First-principles data

indium gold aluminum phosphide (InAu2Al2P5) [C2221] was studied in DFT-PBEsol, where its E_form equals -0.11 eV atom⁻¹. Within DFT-PBEsol, CdRhCo2C [P4/mmm] is found to have an E_form of 0.04 eV atom⁻¹. Within DFT-HSE06, BaGa2B2O7 [R32] is found to have an E_form of -2.47 eV atom⁻¹. Ti5Fe4Au intermetallic [P4/mmm] was studied in optB88-vdW, where its E_form equals -0.44 eV atom⁻¹. Au4Ag2Sn3 intermetallic [C2/m] was studied in DFT-HSE06, where its E_form equals -0.05 eV atom⁻¹. Y3In2N5 [Immm] was studied in DFT-PBEsol, where its E_form equals -1.02 eV atom⁻¹. Within MACE-MPA-0 (machine-learned potential), cesium platinum oxide (Cs4PtO4) [C2/m] is found to have an E_form of -1.19 eV atom⁻¹. Mg2HgSe2Te [Cm] was studied in DFT-PBEsol, where its E_form equals -0.76 eV atom⁻¹.